Computed values

Within r²SCAN, a (001) slab of C49 titanium disilicide (Cmcm, #63) (slab thickness = 5.3 Å) is found to have a mean distance to the nearest neighbour of 2.476 Å, a distance between the film's outermost nuclei of 3.773 Å and a shortest distance between two atoms of 2.352 Å.
Within r²SCAN, a (010) slab of monoclinic ordered NbAs1.5P0.5 (Cm, #8) (slab thickness = 10.0 Å) is found to have a mean distance to the nearest neighbour of 2.536 Å, a distance between the film's outermost nuclei of 8.670 Å and a shortest distance between two atoms of 2.423 Å.
A (11-20) slab of rhombohedral lanthanum oxide fluoride (slab thickness = 8.0 Å) was studied in GGA-PBEsol, where its mean distance to the nearest neighbour equals 2.351 Å, its distance between the film's outermost nuclei equals 6.092 Å and its shortest distance between two atoms equals 2.284 Å.
Within GGA-PBEsol, a (0001) slab of β-trisilicon tetranitride (slab thickness = 5.8 Å) is found to have a mean distance to the nearest neighbour of 1.670 Å, a distance between the film's outermost nuclei of 4.860 Å and a shortest distance between two atoms of 1.619 Å.